Formula; Symmetry; System; Theory; Remark; Result
β-Ga₂O₃; C2/m, no. 12; S on the O site, off-site S on a threefold O site with two octahedral Ga neighbors, q = +2, 1×10²⁰ cm⁻³ defects, no phonon scattering by free carriers, averaged over crystal directions; PBEsol (partly with r²SCAN force constants) + T-matrix and Boltzmann transport; the same calculation in r2SCAN missed its lab check on dopants that give free carriers; lattice thermal conductivity at 300 K (with only the defect's mass change) 16.8 W/(m K)
Ru; P6₃/mmc, no. 194; Hf replacing Ru at the coherent twin interface with (101̄1) twin plane; RPBE on r²SCAN geometries; "not checked against measurements; the reference site may not be converged"; "segregation energy (on the tighter site in the fault plane, negative if bound) 0.270 eV; segregation energy (on the lowest site near the fault, negative if bound) -0.511 eV"
Sc-doped antipolar orthorhombic Pbca ZrO₂ with 12.5% Sc on the cation sites and 3.12% charge-compensating O vacancies on the O sites; -; polar-phase (001) in-plane lattice, ε_∥ = -2%, this phase in its lowest-energy epitaxial orientation, single quasirandom Zr₂₈Sc₄O₆₂ supercell; DFT (PBEsol); "not checked against measurements; the polar phase is strongly distorted"; energy relative to the polar Pca21 film -29.5 meV per formula unit
perovskite CaTiO3 with 1 K for Ca and 1 Ta for Ti in 8 formula units; -; one quasi-random cell, stress-free, space group P1; r²SCAN+rVV10; not checked against measurements; "share of O in the valence band edge 0.96; share of Ti in the conduction band edge 0.92"
amorphous In-Ga-Zn oxide (In:Ga:Zn = 2:3:1); -; "Ga atom (bonded to 4 O; 3.41 Å from the defect) at interstitial H (charge +1; as a hydroxyl; nearest metals Ga at 2.4 Å, Ga at 2.6 Å, In at 2.7 Å, Ga at 2.8 Å and Ga at 3.0 Å)"; r2SCAN meta-GGA; "such values missed their lab check; a learned potential made the glass"; "quadrupole coupling C_Q of ⁷¹Ga -19.7 MHz; field-gradient asymmetry η 0.54"
Cl-adsorbed Rh(111) (θ = 16.1 Cl/nm², initially adsorbate-free surface); -; removal of one surface atom as RhCl2(g), 0.75 nm² supercell; r²SCAN+rVV10; "not checked against measurements; a rebuilt layer, which a real surface needn't reach; an upper bound; r2SCAN+rVV10's magnetism here may be an artefact"; removal energy (at the easiest site found, with any ligands taken from the surface) 3.18 eV
substitutional Zr on the W site in amorphous Ni₅₅W₄₅; -; sample mean, one value per site; RPBE on r²SCAN geometries; "not checked against measurements; a learned potential made the glass; some hops end in hardly any well; only 1 site gave a value; sites were chosen for an easy hop of the host's atom"; barrier to hop into a neighbouring W vacancy 0.40 eV
gaseous Fe(CO)(NO); -; name: carbonyl(nitrosyl)iron; G0W0@ωB97X-D3(BJ)//ωB97X-D3(BJ); "not checked against measurements; spin-contaminated"; "binding energy of occupied level 1 (counted from the highest, with levels of like energy grouped) 7.8 eV; binding energy of occupied level 2 (counted from the highest, with levels of like energy grouped) 7.9 eV; binding energy of occupied level 3 (counted from the highest, with levels of like energy grouped) 8.2 eV; binding energy of occupied level 4 (counted from the highest, with levels of like energy grouped) 8.4 eV; binding energy of occupied level 5 (counted from the highest, with levels of like energy grouped) 9.3 eV; binding energy of occupied level 6 (counted from the highest, with levels of like energy grouped) 9.7 eV"
Ga vacancy with added 2 H near the interface of Al₂O₃ on GaN(0001); -; depth 3.4 Å in the GaN, Ga-polar (0001) face against Al₂O₃, interface 1; TASK; "one site in one model; a metastable level in HSE06; the same calculation in HSE06 missed its lab check"; transition level above valence band of GaN (0/-1) 0.55 eV
NiF₂ bulk phase; P42/mnm; etch reaction NiF2(s) + NH3(g) → NiF2(NH3)(g); ωB97M-V//r²SCAN+rVV10; only r2SCAN+rVV10 has a lab check's verdict; overall reaction energy per atom removed 2.22 eV
4H-SiC(000-1), with one H on each top C atom, after adsorbing 4.1 HCl per nm²; -; 0.98 nm² cell; rev-vdW-DF2//r²SCAN+rVV10; "a rebuilt layer, which a real surface needn't reach; on the hexagonally stacked one of this polytype's two terraces; r2SCAN+rVV10 missed its lab check on level shifts"; shift of the vacuum level from the unmodified surface (against the potential deep in the slab) 1.30 eV
reaction Ir(MeCp)(cod)* + O* → Ir(cyclo[C(CH2)CHCHCHCH])(cod)* + OH* on Ir(111) precovered with 7.4 O per nm²; -; 1.61 nm² cell, cod: 1,5-cyclooctadiene; harmonic transition-state theory on optB88-vdW//rev-vdW-DF2; "the same calculation in rev-vdW-DF2 missed its lab check on clean surfaces' barriers; includes a transfer of charge that depends on the cell, and is probably overstated; the barrier may be too high, as the path starts above the reactants' lowest state; may be too fast, as any rise to the separated fragments isn't counted"; "log10 of the forward rate constant in s⁻¹ (200 °C, per site at unit coverages) 2.7; log10 of the forward rate constant in s⁻¹ (300 °C, per site at unit coverages) 4.4; log10 of the forward rate constant in s⁻¹ (400 °C, per site at unit coverages) 5.7"